First-principles data

We ran r2SCAN-D4//ωB97X-D3(BJ) on gas-phase negative ion formation via e⁻ + GeH2F2 → GeHF2⁻ + H (remark: not checked against measurements) and found that its thermochemical threshold energy at 0 K is 0.88 eV.

When the dissociation of an isolated NbOF2 molecule into NbOF and F⁻ upon capture of a free electron is calculated with PBE0-D3(BJ)//ωB97X-D3(BJ) (remark: not checked against measurements), the thermochemical threshold energy at 0 K is 3.00 eV.

When the gas-phase ion-pair formation e⁻ + MoO2(OiPr) → MoO(OiPr)⁺ + O⁻ + e⁻ is calculated with PBE0-D3(BJ)//ωB97X-D3(BJ) (remark: not checked against measurements), the thermochemical threshold energy at 0 K is 12.31 eV.

We ran PBE0-D3(BJ)//ωB97X-D3(BJ) on the gas-phase dissociative electron attachment e⁻ + Sn(NH2)4 → Sn(NH2)3 + NH2⁻ (remark: not checked against measurements) and found that its thermochemical threshold energy at 0 K is 2.42 eV.

When dissociative ionization of gas-phase ReI4 by electron impact to give ReI3⁺ + I + 2e⁻ is calculated with ωB97M-V//ωB97X-D3(BJ) (remark: not checked against measurements), the thermochemical threshold energy at 0 K is 9.79 eV.

We ran ωB97M-V//ωB97X-D3(BJ) on the gas-phase dissociative electron attachment e⁻ + Hf(tBu)(OMe)3 → Hf(tBu)(OMe)2⁻ + OCH3 (remark: not checked against measurements) and found that its thermochemical threshold energy at 0 K is 5.02 eV.

We ran r2SCAN-D4//ωB97X-D3(BJ) on the electron-induced dipolar dissociation of gaseous SiCl(OH) into SiCl⁺ and OH⁻ (remark: not checked against measurements) and found that its thermochemical threshold energy at 0 K is 11.02 eV.

We ran PBE0-D3(BJ)//ωB97X-D3(BJ) on the electron-induced dipolar dissociation of gaseous HfCl3(OSiH3) into HfCl3⁺ and SiH3O⁻ (remark: not checked against measurements) and found that its thermochemical threshold energy at 0 K is 10.62 eV.

We ran PBE0-D3(BJ)//ωB97X-D3(BJ) on the gas-phase electron-impact dissociative ionization SbH3 + e⁻ → H⁺ + SbH2 + 2e⁻ (remark: not checked against measurements) and found that its thermochemical threshold energy at 0 K is 16.35 eV.

When the gas-phase dissociative electron attachment e⁻ + Ca(allyl)2 → Ca(allyl)⁻ + allyl is calculated with ωB97M-V//ωB97X-D3(BJ) (remark: not checked against measurements), the thermochemical threshold energy at 0 K is 1.78 eV.

When the formation of the Zr(NH2)3⁺/Cl⁻ ion pair in electron collisions with free ZrCl(NH2)3 molecules is calculated with CCSD(T)//ωB97X-D3(BJ) (remark: not checked against measurements), the thermochemical threshold energy at 0 K is 7.51 eV.

When the dissociation of an isolated C2F5 molecule into CF3CF and F⁻ upon capture of a free electron (parent molecule: pentafluoroethyl radical) is calculated with r2SCAN-D4//ωB97X-D3(BJ) (remark: not checked against measurements), the thermochemical threshold energy at 0 K is 1.86 eV.